Simulation summary

r²SCAN run on LiCa3RuO6 (No. 167) finished: largest atomic moment = 1.54 μB, magnetisation = 0.00 T, lead of parallel spins over the best other order = -38 meV per magnetic atom
r²SCAN run on RbBa3CrTiRu2O12 (Cmme) (remark: the magnetic order is undecided) finished: largest atomic moment = 2.17 μB, magnetisation = 0.14 T, lead of parallel spins over the best other order = -233 meV per magnetic atom
r²SCAN run on La2Cr2B3 (R-3m) finished: largest atomic moment = 2.80 μB, magnetisation = 0.00 T, size of the spin polarisation at Fermi level = 0.00 %, lead of parallel spins over the best other order = -183 meV per magnetic atom
r²SCAN run on BaCrNb4O8 (No. 83) finished: largest atomic moment = 1.49 μB, magnetisation = 0.00 T, size of the spin polarisation at Fermi level = 0.00 %, lead of parallel spins over the best other order = -14 meV per magnetic atom
r²SCAN+U+rVV10 run on CoSbF6 (No. 2) finished: largest atomic moment = 2.65 μB, magnetisation = 0.00 T, lead of parallel spins over the best other order = -14 meV per magnetic atom
r²SCAN run on Mn13Si3 (No. 99) (remark: the magnetic order is undecided) finished: largest atomic moment = 3.63 μB, magnetisation = 0.00 T, size of the spin polarisation at Fermi level = 0.00 %
r²SCAN+U run on CoHf2O5 (No. 11) finished: largest atomic moment = 2.53 μB, magnetisation = 0.00 T, lead of parallel spins over the best other order = -29 meV per magnetic atom
PBEsol run on KSr7Ta2V6O24 (R-3m) finished: largest atomic moment = 0.54 μB, magnetisation = 0.00 T, size of the spin polarisation at Fermi level = 0.00 %, lead of parallel spins over the best other order = -13 meV per magnetic atom
r²SCAN+rVV10 run on V9Si8O23F4 (No. 2) finished: largest atomic moment = 2.16 μB, magnetisation = 0.00 T, lead of parallel spins over the best other order = -254 meV per magnetic atom
HSE06 run on CsRuO2 (No. 122) finished: largest atomic moment = 1.49 μB, magnetisation = 0.00 T, lead of parallel spins over the best other order = -276 meV per magnetic atom
r²SCAN run on K4Ti5(CN2)10 (C2/m) (remark: the magnetic order is undecided) finished: largest atomic moment = 0.60 μB, magnetisation = 0.09 T, size of the spin polarisation at Fermi level = 100 %, lead of parallel spins over the best other order = 0.0 meV per magnetic atom
HSE06+D3 run on Ti2OSe2 (I4/mmm) (remark: the magnetic order is undecided) finished: largest atomic moment = 0.53 μB, magnetisation = 0.00 T
r²SCAN+U run on Cu3ScO6 (No. 65) finished: largest atomic moment = 0.94 μB, magnetisation = 0.00 T, lead of parallel spins over the best other order = -46 meV per magnetic atom
r²SCAN+U run on LiNbO3-type FeInO3 (R3c) finished: largest atomic moment = 3.93 μB, magnetisation = 0.00 T, lead of parallel spins over the best other order = -162 meV per magnetic atom
r²SCAN+U run on Ca3MnAsF5 (No. 164) finished: largest atomic moment = 3.93 μB, magnetisation = 0.00 T, lead of parallel spins over the best other order = -133.7 meV per magnetic atom
r²SCAN run on BaNi2N2 (No. 140) (remark: the magnetic order is undecided) finished: largest atomic moment = 0.39 μB, magnetisation = 0.17 T, size of the spin polarisation at Fermi level = 17 %, lead of parallel spins over the best other order = 0.0 meV per magnetic atom
r²SCAN+rVV10 run on NiMnS2 (No. 164) finished: largest atomic moment = 4.13 μB, magnetisation = 0.58 T, lead of parallel spins over the best other order = 109 meV per magnetic atom
r²SCAN run on Mn2NF (No. 65) (remark: the magnetic order is undecided) finished: largest atomic moment = 4.13 μB, magnetisation = 0.09 T, size of the spin polarisation at Fermi level = 34 %, lead of parallel spins over the best other order = -155 meV per magnetic atom
r²SCAN+U run on GaVO3 (P-1) finished: largest atomic moment = 1.50 μB, magnetisation = 0.00 T, lead of parallel spins over the best other order = -12.5 meV per magnetic atom
r²SCAN run on Y2Fe2GaGe3 (No. 38) finished: largest atomic moment = 2.78 μB, magnetisation = 0.42 T, size of the spin polarisation at Fermi level = 3 %, lead of parallel spins over the best other order = 5 meV per magnetic atom
r²SCAN+rVV10 run on Zn2InCrS5 (No. 194) (remark: the magnetic order is undecided) finished: largest atomic moment = 2.71 μB, magnetisation = 0.19 T, size of the spin polarisation at Fermi level = 100 %, lead of parallel spins over the best other order = 0.0 meV per magnetic atom
r²SCAN run on Cu2Al2O5 (No. 10) finished: largest atomic moment = 0.62 μB, magnetisation = 0.00 T, lead of parallel spins over the best other order = -47 meV per magnetic atom
r²SCAN run on GeRu2O6 (No. 60) finished: largest atomic moment = 1.01 μB, magnetisation = 0.00 T, lead of parallel spins over the best other order = -80 meV per magnetic atom
r²SCAN run on Cu2RuO5 (No. 2) finished: largest atomic moment = 0.94 μB, magnetisation = 0.00 T
r²SCAN+U+rVV10 run on MnGeTeO6 (No. 150) (remark: the magnetic order is undecided) finished: largest atomic moment = 4.18 μB, magnetisation = 0.20 T, lead of parallel spins over the best other order = -5 meV per magnetic atom
r²SCAN+rVV10 run on Mn2Zn3Sb4 (Pm) (remark: the magnetic order is undecided) finished: largest atomic moment = 4.25 μB, magnetisation = 0.44 T, size of the spin polarisation at Fermi level = 12 %, lead of parallel spins over the best other order = 0.0 meV per magnetic atom
r²SCAN run on SrVO3 (No. 194) finished: largest atomic moment = 0.71 μB, magnetisation = 0.00 T, size of the spin polarisation at Fermi level = 0.00 %, lead of parallel spins over the best other order = -10 meV per magnetic atom
r²SCAN run on Ir2O3F (R-3m) (remark: the magnetic order is undecided) finished: largest atomic moment = 0.20 μB, magnetisation = 0.07 T, size of the spin polarisation at Fermi level = 11 %, lead of parallel spins over the best other order = 0.0 meV per magnetic atom
SCAN run on Cr3TiTe6 (No. 162) (remark: the magnetic order is undecided) finished: largest atomic moment = 3.61 μB, magnetisation = 0.45 T, size of the spin polarisation at Fermi level = 80 %, lead of parallel spins over the best other order = 44 meV per magnetic atom
r²SCAN run on La2NbO4 (No. 8) (remark: the magnetic order is undecided) finished: largest atomic moment = 0.10 μB, magnetisation = 0.02 T, size of the spin polarisation at Fermi level = 23 %
r²SCAN run on Mn2CrS3 (No. 15) finished: largest atomic moment = 4.19 μB, magnetisation = 0.00 T, lead of parallel spins over the best other order = -158 meV per magnetic atom
r²SCAN run on MgCoC (No. 10) (remark: the magnetic order is undecided) finished: largest atomic moment = 1.95 μB, magnetisation = 0.47 T, size of the spin polarisation at Fermi level = 40 %, lead of parallel spins over the best other order = 0.0 meV per magnetic atom